Calculated properties

formula  method  remark  ρ [g cm⁻³]  modulus of elasticity [GPa]  average number of nearest neighbors per cation  average nearest-neighbor bond length [Å]  formation energy [eV per atom]
glassy indium zinc tungsten oxide (Zn/(In+Zn+W) = 0.25, W/(In+Zn+W) = 0.15)  r²SCAN+rVV10  a learned potential made the glass  6.748  96.019  5.308  2.084  -1.845